Calculated properties

orthorhombic Cl<sub>6</sub>Fr<sub>2</sub>LiTl<sub>3</sub> [Amm2, No. 38]; DFT (r2SCAN); lowest zone-center optical phonon frequency (negative if imaginary): -190.7 cm^-1; average high-frequency dielectric constant: 3.008; direction-averaged n(0): 1.734
trigonal As<sub>2</sub>Be<sub>2</sub>Mg [P-3m1, No. 164]; DFT (PBEsol); V/N: 16 A^3/atom
tetragonal CuGe<sub>2</sub>LaSi [I4mm, No. 107]; MACE-MPA-0 (machine-learned potential); bulk modulus B: 80 GPa
CdHgZn2Se4 [P-42m]; PET-OMAD-S (machine-learned potential); lowest zone-center optical phonon frequency (negative if imaginary): 32.13 cm^-1